Computed values

According to r²SCAN+rVV10, HfCu2KBr8 [P-1] has a magnetic moment per atom of 0.00 μB/atom. According to r²SCAN+rVV10, Cu2LiCs2Br6 [C2/m] has a magnetic moment per atom of 0.09 μB/atom. At the DFT (r2SCAN) level, Ni2GdAs2 [I4/mmm] shows a magnetic moment per atom of 0.00 μB/atom. At the r²SCAN+U level, CoLiKO3 [Cmcm] shows a magnetic moment per atom of 0.00 μB/atom. According to DFT (r2SCAN), La5AuZn2 [I4/mcm] has a magnetic moment per atom of 0.00 μB/atom. At the r²SCAN+rVV10 level, NpCa2Tl3Te6 [C2/m] shows a magnetic moment per atom of 0.00 μB/atom. At the DFT (r2SCAN) level, Fe2Sr2OS2F2 [I4/mmm] shows a magnetic moment per atom of 0.00 μB/atom. At the DFT (r2SCAN) level, Sc6PdSn2 [P-62m] shows a magnetic moment per atom of 0.44 μB/atom.